Computed values

bare (100)-oriented TiN relative to amorphous Si₃N₄ with surface group densities of 4.3 nm⁻² for NH₂ and 4.3 nm⁻² for NH, initial uptake of (1-ethyl-1,4-cyclohexadiene)(ethylbenzene)ruthenium with no inhibitor, precursor at 10 Pa / transition-state theory on r2SCAN+rVV10 (no better than guessing on published processes) (remark: this method missed its lab check on sticking probabilities; first steps on ideal surfaces, not a film's selectivity; one patch of a glass that a learned potential made; the limits are for a further step that takes 1 s or no time; the slab has a lower form; this approach missed its lab check on selectivity; uptake on Si3N4 is rough; uptake on TiN(100) may be too low) / lower limit of log10 of the uptake rate on TiN(100) over that on Si3N4 (150 °C): 8.6 / upper limit of log10 of the uptake rate on TiN(100) over that on Si3N4 (150 °C): 10.9